DFT results

At the r2SCAN+U level, Mo2O4(SO4) (#4) shows a number of electrons in occupied 4d states per Mo atom of 3.6, an occupied Mo 4d band centre relative to the VBM of -5.02 eV, a number of electrons in occupied 3p states per S atom of 1.2, an occupied S 3p band centre relative to the VBM of -8.28 eV, a number of electrons in occupied 2p states per O atom of 4.8 and an occupied O 2p band centre relative to the VBM of -4.65 eV.

According to r2SCAN meta-GGA, Sc6AsP2Se3 (#12) has a number of electrons in occupied 3p states per P atom of 4.1, a phosphorus 3p band centre (filled states only, Fermi level at zero) of -3.62 eV, a number of electrons in occupied 4p states per Se atom of 4.8 and a selenium 4p band centre (filled states only, Fermi level at zero) of -4.69 eV.

According to r2SCAN meta-GGA, Zr2Pd2AgAuIn2 (P-4m2) has a number of electrons in occupied 4d states per Zr atom of 3.0, a zirconium 4d band centre (filled states only, Fermi level at zero) of -2.47 eV, a number of electrons in occupied 4d states per Pd atom of 9.3, a palladium 4d band centre (filled states only, Fermi level at zero) of -3.27 eV, a number of electrons in occupied 4d states per Ag atom of 9.7 and a silver 4d band centre (filled states only, Fermi level at zero) of -5.57 eV.

At the r2SCAN meta-GGA level, Sc2CrAuC (#123) shows a number of electrons in occupied 2p states per C atom of 3.5 and a carbon 2p band centre (filled states only, Fermi level at zero) of -3.20 eV.

According to r2SCAN+rVV10, Re2PCl13 (#11) has a number of electrons in occupied 5d states per Re atom of 5.0, an occupied Re 5d band centre relative to the VBM of -3.32 eV, a number of electrons in occupied 3p states per P atom of 1.6, an occupied P 3p band centre relative to the VBM of -7.82 eV, a number of electrons in occupied 3p states per Cl atom of 5.2 and an occupied Cl 3p band centre relative to the VBM of -3.43 eV.

According to r2SCAN meta-GGA, YCo2BP (#107) has a number of electrons in occupied 4d states per Y atom of 2.2, an yttrium 4d band centre (filled states only, Fermi level at zero) of -3.41 eV, a number of electrons in occupied 3d states per Co atom of 7.9, a cobalt 3d band centre (filled states only, Fermi level at zero) of -2.46 eV, a number of electrons in occupied 2p states per B atom of 2.5 and a boron 2p band centre (filled states only, Fermi level at zero) of -3.79 eV.

According to r2SCAN meta-GGA, Mn2PtAu4 (#12) has a number of electrons in occupied 3d states per Mn atom of 5.5, a manganese 3d band centre (filled states only, Fermi level at zero) of -3.33 eV, a number of electrons in occupied 5d states per Pt atom of 9.3, a platinum 5d band centre (filled states only, Fermi level at zero) of -2.95 eV, a number of electrons in occupied 5d states per Au atom of 9.7 and a gold 5d band centre (filled states only, Fermi level at zero) of -4.78 eV.

According to r2SCAN meta-GGA, Zr2Cu2GeSiAs2 (P-4m2) has a number of electrons in occupied 4p states per As atom of 3.9 and an arsenic 4p band centre (filled states only, Fermi level at zero) of -4.29 eV.

According to r2SCAN meta-GGA, Mg2RuZn3 (#166) has a number of electrons in occupied 4d states per Ru atom of 8.2, a ruthenium 4d band centre (filled states only, Fermi level at zero) of -1.68 eV, a number of electrons in occupied 3d states per Zn atom of 10 and a zinc 3d band centre (filled states only, Fermi level at zero) of -7.43 eV.

At the r2SCAN meta-GGA level, Y3Mn2Fe7 (#166) shows a number of electrons in occupied 4d states per Y atom of 2.4, an yttrium 4d band centre (filled states only, Fermi level at zero) of -1.85 eV, a number of electrons in occupied 3d states per Mn atom of 5.7, a manganese 3d band centre (filled states only, Fermi level at zero) of -2.24 eV, a number of electrons in occupied 3d states per Fe atom of 6.7 and an iron 3d band centre (filled states only, Fermi level at zero) of -2.26 eV.

At the r2SCAN meta-GGA level, La3Pd2Sn3 (#63) shows a number of electrons in occupied 5d states per La atom of 2.0, a lanthanum 5d band centre (filled states only, Fermi level at zero) of -2.03 eV, a number of electrons in occupied 4f states per La atom of 0.2, a lanthanum 4f band centre (filled states only, Fermi level at zero) of -1.43 eV, a number of electrons in occupied 4d states per Pd atom of 9.3 and a palladium 4d band centre (filled states only, Fermi level at zero) of -2.99 eV.

At the r2SCAN meta-GGA level, Ni2InP (Pmmn) shows a number of electrons in occupied 3d states per Ni atom of 8.8, a nickel 3d band centre (filled states only, Fermi level at zero) of -2.51 eV, a number of electrons in occupied 5s states per In atom of 1.3, an indium 5s band centre (filled states only, Fermi level at zero) of -5.78 eV, a number of electrons in occupied 5p states per In atom of 2.1 and an indium 5p band centre (filled states only, Fermi level at zero) of -3.76 eV.

At the r2SCAN+U+rVV10 level, RbPbMn2I8 (#147) shows a number of electrons in occupied 4p states per Rb atom of 6.0, a rubidium 4p band centre (filled states only, Fermi level at zero) of -10.49 eV, a number of electrons in occupied 6s states per Pb atom of 1.9, a lead 6s band centre (filled states only, Fermi level at zero) of -7.18 eV, a number of electrons in occupied 6p states per Pb atom of 1.7 and a number of electrons in occupied 3d states per Mn atom of 5.3.

At the r2SCAN meta-GGA level, La12ZrCo7 (R-3) shows a number of electrons in occupied 5d states per La atom of 2.3, a lanthanum 5d band centre (filled states only, Fermi level at zero) of -1.57 eV, a number of electrons in occupied 4f states per La atom of 0.2, a lanthanum 4f band centre (filled states only, Fermi level at zero) of -1.33 eV, a number of electrons in occupied 4d states per Zr atom of 3.1 and a zirconium 4d band centre (filled states only, Fermi level at zero) of -2.31 eV.

At the r2SCAN meta-GGA level, Sc2(SO3)3 (P63/m) shows a number of electrons in occupied 3d states per Sc atom of 1.2, an occupied Sc 3d band centre relative to the VBM of -3.89 eV, a number of electrons in occupied 3p states per S atom of 2.0, an occupied S 3p band centre relative to the VBM of -4.96 eV, a number of electrons in occupied 2p states per O atom of 4.9 and an occupied O 2p band centre relative to the VBM of -3.39 eV.

At the r2SCAN meta-GGA level, PdZnIn (I4/mmm) shows a number of electrons in occupied 5p states per In atom of 2.1 and an indium 5p band centre (filled states only, Fermi level at zero) of -3.31 eV.